First-principles data

formula; case; theory; Einstein frequency along the stiffest axis (all other atoms fixed) [cm⁻¹]
4H-SiC; S_Si defect, 4H polytype, charge -2, C1 symmetry, atom: the defect's S, with 2 C as neighbours; HSE06 at r2SCAN's lattice; 413
cubic BN; C_B-v_B associate, charge -1, Cs symmetry, atom: the defect's C, with 4 N as neighbours; PBEsol at r2SCAN's lattice; 1020